Computed values

DFT (PBEsol) run on a-SiO2 (4.1 OH/nm²), band of the C-C stretch of CH bonded to two C and Hf (the lower in wavenumber of 2 such; one mode per cell) at the reacting site after the step O-H* + O-Hf(C5H5)(NMe2)2* → (O)2Hf(C5H5)(NMe2)* + HNMe2 (earlier: HfCp(NMe2)3 binds at O-H and loses NMe2 as HNMe2), slab model with a cell area of 1.5 nm² (remark: not checked against measurements; one small patch, and a learned potential made the glass; the product may have lower forms) finished: infrared intensity per cell for polarization perpendicular to the surface = 5.9 km/mol
DFT (PBEsol) run on H-terminated Si(110) (apart from the reaction site), band of the Si-H stretch of SiH bonded to Ge and two Si (one mode per cell) beside the reacting site before the step SiHCl3(g) → SiHCl2* + Cl* (at two bonded surface atoms (bare Ge and bare Ge)), slab model with a cell area of 1.3 nm² (remark: not checked against measurements) finished: infrared intensity per cell for polarization perpendicular to the surface = 8.6 km/mol